Calculated properties

crystal	symmetry	theory	stiffness coefficient c$_{11}$ [GPa]	stiffness coefficient c$_{12}$ [GPa]	stiffness coefficient c$_{13}$ [GPa]	stiffness coefficient c$_{22}$ [GPa]	stiffness coefficient c$_{23}$ [GPa]	stiffness coefficient c$_{33}$ [GPa]
NdNiC2	Amm2	DFT-r2SCAN	209	77.3	85.0	343	131	291